Simulation summary

ordered W0.25Mo0.75S1.5Se0.5 (Cm) ((100) plane strained biaxially by +4.5%, remaining dimensions unchanged) was studied in r²SCAN+D3(BJ) (remark: doubtful: the gap is so narrow that the bands may be inverted), where its directionally averaged hole effective mass (harmonic mean) equals 0.665 m_e.